Calculated properties

crystal; symmetry; case; method; remark; result
PbPtF6; R-3m; -; r2SCAN meta-GGA; has imaginary modes; "minimum phonon frequency (negative if imaginary) -65 1/cm; frequency of the highest phonon mode 629 1/cm"
BaSrTi2O6; I4mm; -; r2SCAN meta-GGA; -; "Fröhlich coupling constant α_h 3.2; electron Fröhlich coupling constant 2.3"
La2O2(O2); C2/m; free holes; r2SCAN with spin–orbit coupling; -; "thermoelectric power at 600 K and a carrier density of 1e+18 cm⁻³ 830 μV K⁻¹; thermoelectric power at 600 K and a carrier density of 1e+19 cm⁻³ 632 μV K⁻¹; thermoelectric power at 600 K and a carrier density of 1e+20 cm⁻³ 434 μV K⁻¹; thermoelectric power at 600 K and a carrier density of 1e+21 cm⁻³ 240 μV K⁻¹"
SrCd2P2; P-3m1; -; r2SCAN meta-GGA; -; "centre of the most intense infrared absorption band 227 1/cm; I_IR of the strongest band 1633 km/mol; total IR intensity 2498 km/mol; largest ω_LO among the polar modes 293 1/cm"